Simulation summary

Q: What does mBJ+SOC give for Mg2SiGeAs4 (I-4)?
A: The average electron effective mass is 0.59 mₑ.

Task: estimate the rev-vdW-DF2 result for SiP (P63/mmc).
Answer: density of states within about 0.2 eV of the Fermi energy 0.208 states/eV per atom, mean Fermi speed 10.09 10⁵ m/s and energy per atom referenced to the R-3m structure 205.3 meV per atom